DFT results

According to DD-PBE0 on HSE06 geometries, the S_N-V_N complex in AlN (aluminium nitride) (charge +1, spin 1/2, about C1 symmetry, nucleus: Al with 3 N at 1.87 to 1.91 Å, 3.11 Å from the atom with the most spin) has a ²⁷Al CQ of 8.36 MHz and a site spin magnetisation (Voronoi-cell integration) of 0.145 electrons.

At the HSE06 level, the Zn_Al-H_i complex in alpha-aluminum(III) oxide (space group R-3c, no. 167) (charge +1, spin 1/2, about C1 symmetry, nucleus: Al with 6 O at 1.83 to 2.11 Å, 1.98 Å from the atom with the most spin) shows a ²⁷Al CQ of 6.00 MHz, a η of 0.43, a site spin magnetisation (Voronoi-cell integration) of -0.006 electrons, a spin-up minus spin-down s occupation in the atom's PAW sphere of -0.001 electrons, a p-projected spin magnetization within the atom's PAW sphere of -0.003 electrons and a Nd↑ − Nd↓ in the atom's PAW sphere of -0.001 electrons.